DFT results

Within PBEsol, the band of the bend of OH bonded to two Al (the highest in wavenumber of 3 such; 4 modes per cell) at the reacting site before the step O-H* + O-HfCl3* → (O)2HfCl2* + HCl (earlier: HfCl4 binds at O-H and loses Cl as HCl) on hydroxylated α-Al₂O₃(0001) (15.3 bridging OH/nm²) (supercell cross-section 1.4 nm²) (remark: such values missed their lab check in r2SCAN+rVV10) is found to have a harmonic wavenumber (intensity-weighted mean) of 925 cm-1.
the gas-phase dissociation n-C3F7OCH3⁻ (in loosely held pieces) → n-C3F7⁻ + OCH3 (parent molecule: heptafluoropropyl methyl ether) was studied in ωB97M-V//ωB97X-D3(BJ) (remark: not checked against measurements), where its dissociation energy at 0 K equals 2.95 eV.
one silver atom incorporated on the niobium sublattice of NbSi₂ at 1.2 Å below the silicon-terminated (101̄2) face was studied in BEEF-vdW on rescaled rev-vdW-DF2 geometries (remark: the same calculation in rev-vdW-DF2 missed its lab check on pure metals), where its substitution energy (Ag taken from solid Ag, Nb returned to solid Nb) equals 2.02 eV and its segregation energy (from the like site 4.1 Å deep, negative if this site is favored) equals -1.72 eV.
gaseous SiCl2 (name: silicon dichloride) was studied in PBE0-D3(BJ)//ωB97X-D3(BJ) (remark: this method's mean absolute error is over its lab check's limit), where its adiabatic electron affinity equals 1.30 eV.